Computed values

Formula  Symmetry  Theory  Density of electronic states at ε$_F$ [per eV per atom]
Ni2Al  C2/m  r2SCAN  0.44